First-principles data

compound  symmetry  system  functional  remark  surface formation energy [J/m^2]
monoclinic La3IrPt  C2/m  (110) surface plane, 8.2 Å film  optB88-vdW  doubtful: it includes the strain energy of another functional's geometry  1.26
tetragonal MgYGe  I4/mmm  (001) surface plane, 15.1 Å film  WC  doubtful: it includes the strain energy of another functional's geometry  0.98
monoclinic Cs2BaCd2Te4  C2/m  (010) surface plane, 9.4 Å film  PBEsol+D3(BJ)  doubtful: it includes the strain energy of another functional's geometry  0.59
trigonal Ca2SnTe3  P-3m1  (11-20) surface plane, 4.5 Å film  DFT (PBEsol)  -  0.41
CaMg2Zn9  C2/m  (100) surface, 8.5 Å film  HSE06 hybrid DFT  doubtful: it includes the strain energy of another functional's geometry  0.92
rhombohedral In5N4P  R3m  (11-20) surface plane, 5.4 Å film  r2SCAN meta-GGA  -  1.12
α2-Ti3Al  -  (10-10) surface plane, 19.7 Å film  DFT-LDA  doubtful: it includes the strain energy of another functional's geometry  2.33
orthorhombic LiLaGe2  Pnma  (001) surface plane, 5.4 Å film  r2SCAN+SOC  doubtful: it includes the strain energy of another functional's geometry  0.96
trigonal TiNiAl2  P3m1  (11-20) surface plane, 5.6 Å film  DFT (PBEsol)  -  1.57
orthorhombic Sr2MgSb2  Cmc2_1  (010) surface plane, 8.8 Å film  r2SCAN+rVV10  doubtful: it includes the strain energy of another functional's geometry  0.73
tetragonal Hf5Bi4  I4/m  (001) surface plane, 3.8 Å film  r2SCAN meta-GGA  -  1.16
NaAgCdSe2  P3m1  (11-20) surface, 8.7 Å film  DFT (PBEsol)  -  0.35
tetragonal Ta3W5  P4/mmm  (110) surface plane, 4.5 Å film  r2SCAN meta-GGA  -  3.25
trigonal CaSn2Te3  P-3m1  (10-10) surface plane, 15.4 Å film  DFT (PBEsol)  -  0.45
tetragonal Sc4ZrRu5  P4/mmm  (110) surface plane, 6.8 Å film  r2SCAN+SOC  doubtful: it includes the strain energy of another functional's geometry  2.21
monoclinic LiMnF4  P2_1/c  (010) surface plane, 11.6 Å film  LDA+U  doubtful: it includes the strain energy of another functional's geometry  0.74
cubic LiNi2Si  Fm-3m  (110) surface plane, 3.9 Å film  HISS  doubtful: it includes the strain energy of another functional's geometry  1.14
orthorhombic Mn2CoAl2B2  Cmmm  (100) surface plane, 4.3 Å film  HSE06 hybrid DFT  doubtful: it includes the strain energy of another functional's geometry  1.70
orthorhombic Y2IrNi  Amm2  (010) surface plane, 11.6 Å film  DFT (PBEsol)  -  1.53
MgPdGa  I4mm  (100) surface, 8.1 Å film  rMS-RPBEl  doubtful: it includes the strain energy of another functional's geometry  1.28
orthorhombic Ga2BiSbO8  Cmmm  (100) surface plane, 9.7 Å film  r2SCAN+D3(BJ)  doubtful: it includes the strain energy of another functional's geometry  2.08
L12 YTl3  -  (111) surface plane, 5.4 Å film  PET-MAD-S 1.6 (machine-learned potential)  -  0.73
orthorhombic Ti3Ni  Cmcm  (001) surface plane, 6.1 Å film  HSE12s  doubtful: it includes the strain energy of another functional's geometry  2.28
orthorhombic K2Pd3Se4  Fmmm  (110) surface plane, 5.5 Å film  r2SCAN meta-GGA  -  0.69
tetragonal LaOsGe3  I4mm  (100) surface plane, 13.2 Å film  rMS-RPBEl  doubtful: it includes the strain energy of another functional's geometry  1.20
tetragonal Sc2MoO6  P4_2/mnm  (001) surface plane, 18.5 Å film  MACE-MPA-0 (machine-learned potential)  -  1.15
monoclinic InGa3AlSb5  Cm  (010) surface plane, 6.6 Å film  r2SCAN meta-GGA  -  0.57
tetragonal BaLa2Zn3  P4/mmm  (110) surface plane, 5.3 Å film  PET-OMAD-S (machine-learned potential)  -  0.63
tetragonal Sn5As4P  I4/mmm  (100) surface plane, 8.0 Å film  DFT-LDA  doubtful: it includes the strain energy of another functional's geometry  0.67
orthorhombic Sc3AlN4  Pmmn  (010) surface plane, 11.1 Å film  DFT (PBEsol)  -  1.24
monoclinic Ag3Sn4  C2/m  (001) surface plane, 11.1 Å film  DFT (PBEsol)  -  0.68
orthorhombic CaCuAl  Pnma  (100) surface plane, 3.5 Å film  PET-OMat-S (machine-learned potential)  -  0.92